Relaxed structures from a DFT study of these cases:
- a 2-atom Re cluster on bare monoclinic HfO2(-111)
- a single Re adatom on bare monoclinic HfO2(-111)
- a 3-atom Re cluster on bare monoclinic HfO2(-111)
- a 4-atom Re cluster on bare monoclinic HfO2(-111)
- a 5-atom Re cluster on bare monoclinic HfO2(-111)
- a 6-atom Re cluster on bare monoclinic HfO2(-111)

They can include metastable forms and reference structures, such as a clean host or a free molecule. Learned potentials proposed many of the starting structures, and made any amorphous part.

A slab (Hf36O72Re6, net moment 2 μB), relaxed in PBEsol with the first 36 atoms held:
114
Lattice="11.8704 0 0 -4.9449 11.0328 0 0 0 27.3" pbc="T T F"
O 7.924 3.174 2
O 2.319 6.852 2
O -3.286 10.529 2
O 10.59 0.416 2.448
O 4.985 4.093 2.448
O -0.62 7.771 2.448
O 4.385 0.5 2.553
O -1.22 4.177 2.553
O 5.045 7.855 2.553
O 8.164 0.628 2.949
Hf 9.442 2.306 2.904
O 2.559 4.306 2.949
Hf 3.837 5.984 2.904
O -3.046 7.983 2.949
Hf -1.768 9.662 2.904
O 1.771 1.988 3.136
O 8.036 5.665 3.136
O 2.431 9.343 3.136
Hf 3.79 2.556 3.16
Hf -1.815 6.234 3.16
Hf 4.451 9.911 3.16
Hf 6.25 0.095 3.445
Hf 0.579 0.316 3.425
Hf 0.645 3.772 3.445
Hf 6.844 3.994 3.425
Hf 6.91 7.45 3.445
Hf 1.239 7.671 3.425
O 5.826 2.098 3.943
O 0.221 5.776 3.943
O 6.486 9.454 3.943
O -0.571 2.208 4.154
O 5.695 5.886 4.154
O 0.09 9.564 4.154
O 8.513 3.06 4.492
O 2.908 6.738 4.492
O -2.697 10.416 4.492
O 3.721 2.896 5.126
O -1.864 6.561 5.129
O 4.394 10.242 5.135
O 6.627 0.14 5.5
O 1.035 3.867 5.5
O 7.297 7.534 5.493
O 0.225 0.265 5.734
O 6.489 3.956 5.719
O 0.905 7.626 5.726
Hf 5.469 2.029 6.046
Hf -0.11 5.692 6.023
Hf 6.142 9.374 6.027
O 4.214 0.419 6.239
O -1.385 4.11 6.202
O 4.873 7.782 6.183
Hf -0.277 2.258 6.295
Hf 5.978 5.918 6.271
Hf 0.375 9.592 6.279
Hf 8.532 3.513 6.476
Hf 2.936 7.217 6.496
O -1.589 9.033 6.532
Hf -2.691 10.896 6.49
O 9.661 1.662 6.579
O 4.043 5.368 6.594
Hf 8.379 0.088 6.743
Hf -2.829 7.45 6.72
Hf 2.785 3.751 6.769
O 8.04 5.505 7.028
O 1.74 1.845 7.06
O 2.417 9.195 7.106
O 7.242 1.916 7.174
O 1.623 5.612 7.289
O -4.006 9.262 7.278
O 4.475 2.892 7.622
O -1.055 6.611 7.626
O 5.19 10.207 7.662
O -0.296 2.724 8.317
O 6.06 6.452 8.291
O 0.328 9.904 8.323
O 8.887 3.586 8.612
O 3.255 7.251 8.626
O -2.433 10.884 8.59
O 8.075 0.015 8.836
O -3.17 7.356 8.809
O 2.413 3.686 8.873
Hf 7.794 5.412 9.227
Hf 7.618 2.029 9.32
O 6.402 3.803 9.325
Hf 2.017 5.704 9.337
Hf 2.089 9.168 9.348
Hf -3.632 9.326 9.331
Hf 1.323 1.791 9.356
O 5.601 1.372 9.505
Hf -1.093 6.962 9.584
Hf 5.136 10.502 9.639
O 0.206 0.063 9.674
Hf 4.395 3.173 9.69
O 0.109 5.205 9.835
O 0.938 7.526 9.771
Hf -0.675 10.809 9.806
Hf -1.2 3.566 9.946
Hf 5.066 7.045 9.873
O 6.381 8.727 9.951
O 3.84 5.312 10.239
O -1.756 8.968 10.238
O 9.645 1.533 10.265
O 3.199 1.603 10.284
O -2.276 5.474 10.263
O 3.927 8.982 10.322
O 0.335 2.652 10.798
O 6.537 5.871 10.809
O 1.045 10.236 10.828
Re 6.723 3.779 11.5
Re 6.28 1.187 11.641
Re 8.535 2.037 11.953
Re 5.544 2.782 13.371
Re 7.779 3.551 13.745
Re 7.314 1.213 13.876

A slab (Hf36O72Re6, net moment 2 μB), relaxed in rev-vdW-DF2 with the first 36 atoms held:
114
Lattice="11.8704 0 0 -4.9449 11.0328 0 0 0 27.3" pbc="T T F"
O 7.924 3.174 2
O 2.319 6.852 2
O -3.286 10.529 2
O 10.59 0.416 2.448
O 4.985 4.093 2.448
O -0.62 7.771 2.448
O 4.385 0.5 2.553
O -1.22 4.177 2.553
O 5.045 7.855 2.553
O 8.164 0.628 2.949
Hf 9.442 2.306 2.904
O 2.559 4.306 2.949
Hf 3.837 5.984 2.904
O -3.046 7.983 2.949
Hf -1.768 9.662 2.904
O 1.771 1.988 3.136
O 8.036 5.665 3.136
O 2.431 9.343 3.136
Hf 3.79 2.556 3.16
Hf -1.815 6.234 3.16
Hf 4.451 9.911 3.16
Hf 6.25 0.095 3.445
Hf 0.579 0.316 3.425
Hf 0.645 3.772 3.445
Hf 6.844 3.994 3.425
Hf 6.91 7.45 3.445
Hf 1.239 7.671 3.425
O 5.826 2.098 3.943
O 0.221 5.776 3.943
O 6.486 9.454 3.943
O -0.571 2.208 4.154
O 5.695 5.886 4.154
O 0.09 9.564 4.154
O 8.513 3.06 4.492
O 2.908 6.738 4.492
O -2.697 10.416 4.492
O 3.718 2.896 5.14
O -1.869 6.559 5.144
O 4.389 10.245 5.151
O 6.633 0.14 5.514
O 1.038 3.869 5.514
O 7.302 7.535 5.507
O 6.486 3.953 5.74
O 0.901 7.622 5.746
O 0.221 0.262 5.756
Hf -0.11 5.695 6.046
Hf 6.143 9.379 6.049
Hf 5.47 2.031 6.067
O -1.387 4.109 6.232
O 4.87 7.781 6.205
O 4.216 0.417 6.266
Hf -0.276 2.258 6.326
Hf 5.977 5.919 6.295
Hf 0.375 9.59 6.301
Hf 8.53 3.505 6.499
Hf 2.934 7.209 6.517
O -1.59 9.027 6.545
Hf -2.694 10.891 6.51
O 9.659 1.656 6.6
O 4.04 5.364 6.615
Hf -2.83 7.442 6.748
Hf 8.375 0.079 6.775
Hf 2.78 3.741 6.796
O 1.746 1.841 7.083
O 8.037 5.502 7.06
O 2.418 9.188 7.135
O 7.236 1.911 7.219
O 1.616 5.606 7.331
O -4.013 9.257 7.318
O 4.478 2.889 7.658
O -1.05 6.606 7.672
O 5.191 10.197 7.707
O 6.045 6.441 8.337
O -0.299 2.702 8.364
O 0.321 9.871 8.367
O -2.424 10.877 8.622
O 8.877 3.584 8.658
O 3.25 7.252 8.668
O 2.413 3.674 8.92
O -3.172 7.349 8.851
O 3.114 11.031 8.886
Hf 7.787 5.41 9.272
Hf 1.319 1.79 9.421
Hf 7.608 2.014 9.384
O 6.397 3.798 9.385
Hf 2.01 5.695 9.394
Hf 2.097 9.149 9.398
Hf -3.632 9.318 9.386
O 5.588 1.361 9.539
Hf -1.098 6.954 9.646
O 0.21 0.056 9.737
Hf 4.394 3.158 9.742
Hf 5.135 10.498 9.697
Hf -0.676 10.804 9.847
O 0.102 5.19 9.886
Hf 5.065 7.037 9.943
O 0.936 7.519 9.852
Hf -1.218 3.553 10.016
O 6.384 8.713 10.013
O 9.657 1.524 10.277
O 3.833 5.303 10.31
O -2.292 5.468 10.339
O -1.763 8.963 10.312
O 3.199 1.587 10.373
O 3.92 8.973 10.402
O 0.343 2.653 10.872
O 6.549 5.874 10.879
O 1.037 10.235 10.911
Re 6.724 3.759 11.585
Re 6.347 1.124 11.765
Re 8.585 2.033 12.03
Re 5.578 2.767 13.476
Re 7.821 3.561 13.832
Re 7.385 1.201 13.989
